Computed values

compound & case & theory & remark & result \\
\hline
As-doped ZnSe (F-43m, 6.9×10²⁰ cm⁻³, 3.12% of Se sites substituted) & periodic neutral impurities, r2SCAN lattice of the undoped host, spin-orbit coupling neglected & LAK on r2SCAN geometries & not checked against measurements & M$_{tot}$ per dopant 0.46 μ_B; As local moment 0.08 μ_B; moment carried by the atoms neighbouring arsenic 0.04 μ_B \\
vitreous SrTiO$_3$ & reaction Ti-O + H2 → Ti-H + H-O of one molecule with one Ti-O bond, at one 1.79 Å bond picked for a low transition state, with the attacked Ti bonded to 5 O, and the leaving O to 1 Ti and 3 Sr at angles of 108°, 119° and 131° to the bond, at the transition state & r2SCAN+rVV10 & a learned potential made the glass; other bonds change too; reducing the cations instead may be far more favourable; the attacked bond doesn't fully break & imag. freq. (rest of host fixed) 826 cm^-1; interatomic distance from the attacked Ti center to the leaving-group O 2.07 angstrom; Ti–H distance (attacked atom to the molecule's attacking atom) 2.02 angstrom; attacking hydrogen–transferred hydrogen separation 0.96 angstrom; O(leaving)–H(transferred) distance 1.31 angstrom \\